HfSiO4 (I41/amd), Al on Si's site next to Ti on Hf's site, charge -1 by r²SCAN (remark: such values missed their lab check, which had only other elements) => Hf 4f binding energy shift relative to defect-free bulk in the initial-state approximation (single atom 2.7 Å from the defect centre) -0.44 eV, Hf 4f binding energy shift relative to defect-free bulk in the initial-state approximation (single atom 4.1 Å from the defect centre) -0.49 eV, initial-state contribution to the Hf 4f XPS binding-energy shift from the pristine crystal, averaged over 2 atoms 4.3 Å from the defect centre -0.47 eV